Calculated properties

HSE06 ΔSCF on r2SCAN+rVV10 geometries gives a C atom (in C2H7Si; bonded to 3 H and Si; one of 2 alike) of the adsorbed product of the step O-SiMe2(NMe2)* → O-SiHMe2* + MeN=CH2 (earlier: SiMe2(NMe2)2 binds at O-H and loses NMe2 as HNMe2) on (101)-oriented α-cristobalite SiO2 with a single-silanol surface concentration of 4.9 × 10¹⁴ cm⁻² (coverage 0.61 × 10¹⁴ cm⁻²) (remark: its lab check passed, but had no case like this; the product may have lower forms) a BE(C 1s) relative to E_vac of the surface prior to adsorption (single-line experimental calibration) of 289.91 eV.